Calculated properties

- tetragonal strontium hafnium oxide (100) surface: r²SCAN surface energy per unit area 1.38 J/m²
- Sr2Ru3O10 (C2/m), (111) surface: r²SCAN+rVV10 surface energy per unit area 0.85 J/m²
- PdAsS (P213), (100) surface: RPBE surface energy per unit area 0.26 J/m²
- Fe3Sc2Si (0001) surface (#194): r²SCAN surface energy per unit area 2.17 J/m²
- Pd6Ag5Sb (Immm), (123) surface: r²SCAN surface energy per unit area 1.16 J/m²
- Ti3N2 (011) surface (#71): r²SCAN+rVV10 surface energy per unit area 2.65 J/m²
- In5AuRh6 (132) surface (#65): r²SCAN surface energy per unit area 1.42 J/m²
- Ga4SnAs2Te (I-42m), (001) surface: r²SCAN+rVV10 surface energy per unit area 0.79 J/m²